Computed values

| Crystal | System | Theory | Remark | E_sol (from H2O and hexagonal La2O3, releasing m-HfO2) [eV per La] |
|---|---|---|---|---|
| vacuum-separated HfO2 (001) slab containing 6 cation planes and constructed from the non-centrosymmetric orthorhombic structure (space group Pca2_1) | polar axis c, 1×2 cell, with 2 × (OH⁻ added on the positive face and H⁺ added on the negative face), doped with 1 La for Hf and 1 interstitial H per 52 Å² cell, dopants in the middle layers | one-shot HSE06 on r²SCAN+rVV10 orbitals and geometries | not checked against measurements | 0.09 |